compound, symmetry, system, observed, method, remark, result
CoFe2, Fmmm, "(010) face, 7.9 Å thick film", -, DFT-PBEsol, -, work function 5.01 eV
CoPdNi, P3m1, -, -, PET-OMat-S (machine-learned potential), without LO-TO splitting, highest-frequency Γ mode without LO–TO splitting 271 cm⁻¹
ScSbTe3, -, two-dimensional crystal, -, DFT-PBE, -, valence band maximum below the vacuum level 5.24 eV
Hf5TiN6, P-3m1, -, -, RPBE, -, compression modulus 246 GPa
TiTaC2, R-3m, "neutral Ti vacancy, 28-atom cell", -, DFT-PBEsol, -, density of electronic states g(E) within roughly 0.4 eV on either side of the Fermi level 0.244 states/eV per atom
Ti6CN5, P2/m, "Cr substitutional on Ti (site 2 of 4), 1 out of 12", -, DFT-PBE, -, density of electronic states g(E) within roughly 0.4 eV on either side of the Fermi level 0.408 states/eV per atom; spin polarisation of the electronic states near the Fermi level 0.08 %; total spin moment ms of the cell 1.532 μB; maximum spin magnetic moment on a single atom 1.822 μB
diamond (C), -, "(111) face, 10.3 Å layer with hydrogen surface passivation", -, DFT (r2SCAN), doubtful: it includes the strain energy of another functional's geometry, surface energy γ relative to the bulk crystal and gas-phase H2 -0.947 J/m²
BiCdS2Br, C2/m, "(100) face, 6.6 Å thick film", -, DFT-PBEsol, doubtful: it includes the strain energy of another functional's geometry, E_surf 0.57 J/m²
V2Mn2O7, C2/m, -, -, r2SCAN+rVV10, -, computed ε(lowest unoccupied) − ε(highest occupied) 0.151 eV
pre-perovskite PbTiO3, I4/m, "V substituting for Ti, 25% V", -, DFT-PBE, -, unit-cell parameter a 12.62 angstrom; lattice constant c 3.803 angstrom; average distance from the dopant site to its 4 nearest neighbors 1.882 angstrom; relative change in mean atomic volume -0.959 %
Al2In3P2As3, Cm, "(010) face, 4.1 Å thick film", -, DFT-PBEsol, -, computed band gap 1.72 eV
Si2CGe, P3m1, "(11-20) face, 5.1 Å thick film", -, DFT (LDA), -, density of electronic states g(E) within roughly 0.2 eV on either side of the Fermi level 0.442 states/eV per atom
InCu2AlO4, P-3m1, "(11-20) face, 6.2 Å thick film", -, PET-MAD-S 1.6 (machine-learned potential), -, E_surf 0.89 J/m²
zinc-blende GaAs, F-43m, "(110) surface, 4.1 Å film", "ionisation energy 5.5 eV (zinc blende, single crystal, (110) face, cleaved in UHV)", HSE06@PBE, -, valence band maximum below the vacuum level 5.62 eV
Sb6SSe4Te4, Cm, "two-dimensional crystal, thickness 1 layer", -, rVV10, doubtful, valence band maximum below the vacuum level 5.49 eV
PbSrPI, R3m, -, -, rev-vdW-DF2, -, computed band gap 1.55 eV
W3NbSe8, Pmm2, "neutral Se vacancy (site 1 of 4), pure-element reservoirs, 24-atom supercell", -, rVV10, -, ΔEf 2.63 eV
Al3N2P, P3m1, "neutral H interstitial, 24-atom cell", -, revPBE, doubtful, density of electronic states g(E) within roughly 0.4 eV on either side of the Fermi level 0.069 states/eV per atom
TaHfTe4, -, "Sc substitutional on Hf in a sheet, 25% Sc doping", -, DFT-PBEsol, -, work function 4.67 eV
wurtzite MgTe, P6_3mc, "(11-20) face, 16.0 Å thick film", -, PW91, -, valence band maximum below the vacuum level 5.86 eV
HfSnS2Se2, P2/m, "sheet, 1 layer", -, LDA (VWN), -, density of electronic states g(E) within roughly 0.2 eV on either side of the Fermi level 0.206 states/eV per atom
SnAgAu2, Cmcm, "(001) face, 12.3 Å thick film", -, LDA (VWN), -, computed band gap 0.00 eV
InGaS3, R3c, "(11-20) surface, 6.4 Å film", -, DFT-PBEsol, -, electron affinity (EA) 4.99 eV
Sb4Se3Te3, P-1, "Cl substituting for Se (6-fold site), 1 in 9", -, DFT (LDA), -, computed ε(lowest unoccupied) − ε(highest occupied) 0.000 eV
Zn2CdMg2S5, R3m, "(11-20) face, 3.9 Å thick film", -, r2SCAN+SOC, doubtful: it includes the strain energy of another functional's geometry, E_surf 0.43 J/m²
IrTiO4, Cmmm, -, -, revPBE, -, density of electronic states g(E) within roughly 0.4 eV on either side of the Fermi level 0.373 states/eV per atom
Si5C, Imm2, -, -, DFT-PBEsol, -, density of electronic states g(E) within roughly 0.4 eV on either side of the Fermi level 0.085 states/eV per atom
S, Pm-3m, -, S (Fddd): bulk modulus 7.8 GPa (298 K), PBE+D3(BJ), -, compression modulus 91 GPa
GeO2, I4_1/amd, "Ag substitutional on Ge, 1 out of 10", -, DFT-PBEsol, -, total spin moment ms of the cell 1 μB; maximum spin magnetic moment on a single atom 0.332 μB
ZrYCl2, -, two-dimensional crystal, -, DFT-PBE, doubtful, density of electronic states g(E) within roughly 0.4 eV on either side of the Fermi level 0.663 states/eV per atom
NiBrI, R3m, "Cl substitutional on I, 1 out of 8", -, PBE+D3(BJ), -, unit-cell parameter a 3.753 angstrom; lattice constant c 18.29 angstrom; average distance from the dopant site to its 3 nearest neighbors 2.432 angstrom; relative change in mean atomic volume -1.523 %
Si4CGe3, R3m, -, -, GFN1-xTB (tight binding), -, density of electronic states g(E) within roughly 0.4 eV on either side of the Fermi level 0.147 states/eV per atom